First-principles data

the gas-phase dissociative ionization e⁻ + Zn(OEt) → Zn + OEt⁺ (rearranged) + 2 e⁻ was studied in B2GP-PLYP-D3(BJ)//ωB97X-D3(BJ) (remark: not checked against measurements), where its thermochemical onset at 0 K equals 7.49 eV.

Within transition-state theory on PBEsol with r2SCAN+rVV10's prefactor, a single Al adatom on Pt(111) (remark: the same calculation in r2SCAN+rVV10 missed its lab check on barriers) is found to have a jump rate per path along the easiest diffusion direction at 25 °C of 3.9e+08 s⁻¹, a jump rate per path along the easiest diffusion direction at 100 °C of 2.6e+09 s⁻¹, a jump rate per path along the easiest diffusion direction at 250 °C of 2.3e+10 s⁻¹ and a jump rate per path along the easiest diffusion direction at 400 °C of 7.5e+10 s⁻¹.

an N dangling bond (backed by two Si) with O in place of the N near the interface of nitrided SiO2 on Si(001) (2.0 Å into the a-SiO2 from interface 2) was studied in DFT (r2SCAN) (remark: one site in one model; shallow levels aren't counted), where its most stable charge state over the full Si bandgap equals 0.00 e.

Vacancy-mediated Ru diffusion in TiN [Fm-3m] (occupying the N lattice site, associated with a missing N atom) was studied in DFT (r2SCAN), where its Q_Bader(Ru), lowest-energy state equals -1.43 e, its local magnetic moment on Ru in the most stable configuration equals 0.0 μB, its relaxation volume in the lowest-energy state equals 13.7 Å^3 and its nearest ruthenium-titanium separation in the lowest-energy state equals 2.25 Å.

the Σ25 (430)[001] symmetric tilt grain boundary in bcc W was studied in LAK + Landauer transport (remark: the same calculation in r2SCAN missed its lab check), where its AR equals 1.35 fΩ m², its mean probability of electron backscattering at the interface equals 49.1 % and its area-normalized Landauer conductance equals 0.3638 ×10¹⁵ S/m².

AlHF2(ads) → AlF2(ads) + H(ads) on the Mo(110) surface was studied in harmonic transition-state theory on r2SCAN+rVV10//rev-vdW-DF2 (remark: the same calculation in rev-vdW-DF2 missed its lab check on barriers), where its log10 of the reverse rate constant in s⁻¹ at 300 °C, per site at unit coverages equals 12.9 and its log10 γ at 300 °C, γ = reaction probability per gas-surface collision equals 0.0.

an O vacancy with added N near the interface of amorphous Al2O3 on amorphous InGaZn4O7 (1.0 Å into the amorphous InGaZn4O7 from interface 1) was studied in hybrid DFT (HSE06) (remark: one site in one model; shallow levels aren't counted; includes a wider rearrangement of the stack), where its stable defect charge at EF − EV = 0, with EV that of a-InGaZn4O7 equals 3 e and its thermodynamically stable charge state for EF at the a-InGaZn4O7 CBM equals -1 e.

The reaction Hf(NMe2)4 → C8H23HfN4* + H* (by C-H scission; Hf(NMe2)4 = tetrakis(dimethylamido)hafnium) at a full inhibitor layer of methoxytrimethylsilane (bound by SiMe3(OMe) → SiC4H11O* + ½ H2; 2.5 per nm²), less one molecule per cell, on clean ruthenium (0001) surface (lateral cell area 1.57 nm², under 10 Pa of gas) was studied in transition-state theory on r2SCAN+rVV10 (remark: not checked against measurements; a higher saddle may lie on the way; an unconfirmed saddle; no path to this product was searched; the inhibitors move aside, over an unknown barrier; with estimated vibrations), where its log10 of the rate constant of the reverse reaction in s⁻¹ at 250 °C equals 6.1.

Within PBE0-D3(BJ)/SMD//B3LYP-D4, the aqueous cleavage of the Ge-H bond of GeH(GeH3)2-H (a cluster model of germanium) by water (helped by HF) (extra explicit H2O: 3, etchant: 1 mol/L, pathway: direct, no adduct) (remark: this method missed its lab check) is found to have a relative Gibbs energy of the pre-reactive complex (25 °C, separated reactants as zero) of 24.0 kJ/mol, an activation free energy ΔG‡ for Ge–H scission with Ge–O bond formation and H transfer at 25 °C (referenced to infinitely separated reactants) of 151.9 kJ/mol and a Gibbs free energy of the product complex relative to the separated reactants at 25 °C of 26.9 kJ/mol.

the aqueous cleavage of the Si-Ge bond of Si(OSiH3)(GeH3)2-GeH3 (a cluster model of SiGe under its native oxide) by F⁻ (1 M etchant, 3 more waters treated explicitly, associative channel) was studied in ωB97M-V/SMD//B3LYP-D4 (remark: this method missed its lab check; ωB97M-V's barriers for Ge and SiGe are far above those from measured etch rates), where its contribution of the gas-phase electronic energy to Δ‡G at T = 25 °C equals -78.5 kJ/mol, its continuum solvation contribution to the Gibbs energy of activation at 25 °C equals 73.0 kJ/mol, its contribution of the zero-point energy change to the free energy of activation at 25 °C equals 8.2 kJ/mol, its thermal enthalpy term ΔH‡_therm of the Gibbs energy of activation at 25 °C equals -2.3 kJ/mol and its activation entropy term −TΔS‡ at 25 °C equals 64.1 kJ/mol.

The reaction Mo(CO)6 → Mo(CO)5* + CO at a full inhibitor layer of benzotriazole (bound by benzotriazole + OH* → C6H4N3* + H2O; 3.6 per nm²) on amorphous Al2O3 surface with an OH density of 7.2 nm⁻² (A = 1.11 nm² per cell) was studied in optB88-vdW//r2SCAN+rVV10 (remark: not checked against measurements; from a constrained structure, not a true saddle; one patch of a glass that a learned potential made; the slab has a lower form), where its apparent activation energy relative to the separated reactants equals 5.24 eV and its ETS − EIS, with the adsorbed state as initial state (IS) equals 5.99 eV.

A hydroxyl's H at interstitial H (charge +1) in amorphous mixed oxide of indium, gallium and zinc in the atomic proportions 2:1:3 was studied in LAK on r2SCAN geometries (remark: such values missed their lab check, which had only other elements; a learned potential made the glass; some sites include a lasting rearrangement of the glass), where its magnitude of the ²H NQCC C_Q, 8-site average equals 0.213 MHz, its minimum magnitude of the ²H quadrupolar coupling constant C_Q over 8 sites equals 0.142 MHz, its ²H C_Q magnitude (max. of 8 sites) equals 0.281 MHz and its site-to-site variation in the absolute ²H quadrupole coupling constant C_Q (1σ, 8 sites) equals 0.053 MHz.

Al-terminated Os2Al3-type Ru2Al3(101) with a flat, clean surface (cut with its top layer 0.58 Å above the next (Al) layer, termination variant 1, primitive surface cell) was studied in DFT (r2SCAN) (remark: not checked against measurements), where its electron band-switching probability on reflection equals 0.43.

Within DFT (r2SCAN), an O atom (bonded to 1 Ga and 3 Zn; 2.75 Å from the defect) at interstitial H (charge +1; as a hydroxyl; nearest metals Zn at 2.4 Å, Zn at 2.4 Å, Zn at 2.4 Å, Ga at 2.4 Å and In at 2.7 Å) in amorphous InGaZnO4 of low density (5.53 g/cm³) (remark: such values missed their lab check; a learned potential made the glass) is found to have a ¹⁷O quadrupolar coupling constant C_Q of 2.08 MHz and an EFG asymmetry parameter η of 0.58.

a free-standing (100) film of 6 cation layers cut from polar orthorhombic (Pca21) HfO2 (polar axis c, with 1 × (O replaced by NH) on each face per 25 Å² cell) was studied in r2SCAN+rVV10 (remark: not checked against measurements; sensitive to the arrangement of H; the k-mesh can miss a band edge), where its electron affinity from the bulk CBM, averaged over both surfaces equals 1.94 eV.

Within r2SCAN+rVV10, charge-compensated Mg-doped tetragonal ZrO2 (P42/nmc) with Mg on 3.12% of cation sites and vacancies on 1.56% of O sites (Zr31MgO63 SQS supercell, one configuration, matched to the polar phase's (111) plane at +2% biaxial strain, own lowest-energy orientation) (remark: this method missed its lab check; the tetragonal cell is distorted, and is tetragonal only on average) is found to have a ΔE relative to the polar Pca2_1 film of 4.8 meV per formula unit.

the reactant-complex minimum on the gas-phase potential energy surface for the protolysis TiCl4 + CH3CH(CH3)OH → Ti(CH3CH(CH3)O)Cl3 + HCl (spin singlet) was studied in PBE0-D3(BJ)//ωB97X-D3(BJ) (remark: not checked against measurements), where its ΔH(298 K) relative to separated reactants equals -51.9 kJ/mol.

Sn_Si substitution at the Σ11 (113)[1-10] STGB in CaF2-type CoSi2 (number of solute atoms per unit GB area = 1.07 nm⁻²) was studied in DFT-PBEsol (remark: not checked against measurements), where its E_seg at the most stable site vs. the same site type in bulk CoSi2 (negative if bound) equals -0.88 eV.

A Zn atom (bonded to 4 O at 1.93 to 2.07 Å) in amorphous mixed oxide of indium, gallium and zinc in the atomic proportions 1:1:4 (pristine structure from quench run 4) was studied in r2SCAN with semicore states (remark: such values missed their lab check; a learned potential made the glass), where its ⁶⁷Zn NMR quadrupolar coupling parameter C_Q equals 23.4 MHz.

Ta at the coincidence interface of Cu(111) with bcc Ta(110) (most stable site, 1 solute atom per 0.78 nm² of interface area, commensurate at 14:10 surface cells, rotation 10.2°, ε(Ta) = 3.1% and -2.7%) was studied in DFT (r2SCAN) (remark: an idealized interface, with no sites tried inside the Ta), where its smallest Ta-Cu spacing around the Ta solute equals 2.57 Å, its nearest Ta neighbour distance from the Ta solute equals 2.67 Å, its Bader charge on the Ta solute atom equals 0.80 e and its Voronoi volume of the Ta solute equals 14.0 Å^3.

Within r2SCAN+rVV10, the reaction MgCl2* → Mg vacancy + MgCl2(g) at a top Mg atom (originally bonded to 5 F) on (110)-oriented MgF2 surface (surface area of 1.58 nm² per cell) (remark: not checked against measurements; a state may be metastable) is found to have an E_des of the etch product of 4.67 eV.

RuCp2 adsorbed on Si0.5Ge0.5(100)-(2×1), with one H on each dimer atom (coverage 0.82 per nm², intact) was studied in r2SCAN+rVV10 (remark: not checked against measurements; one random arrangement of the alloy), where its ΔE_ads (negative means binding) equals -0.55 eV.

a pair of neutral Ne and Os atoms in vacuum (lowest electronic state found, head-on collision, vs. center-of-mass energy) was studied in scalar-relativistic CCSD(T) (remark: not checked against measurements), where its distance of closest approach r0 at E = 300 eV equals 0.725 Å.

Me3In on the clean (10-10) face of GaN (molecularly adsorbed at 1.01 per nm²) was studied in ωB97M-V//r2SCAN+rVV10 (remark: not checked against measurements; at best metastable, as a reacted form is lower in r2SCAN+rVV10), where its ΔE_ads (negative means binding) equals -1.87 eV.